Computed values

compound	symmetry	theory	net magnetization [μ_B/atom]
CoFe₂V₃(PO₄)₆	P1, No. 1	r2SCAN+U	0.11
K₃Tl₃VBr₈	R3̄m, No. 166	r2SCAN+U+rVV10	0.20
Mn₃Sn₂	R3̄m, No. 166	r2SCAN	0.00
Na₃Mn₂UTe₆	C2/m, No. 12	r2SCAN+rVV10	0.92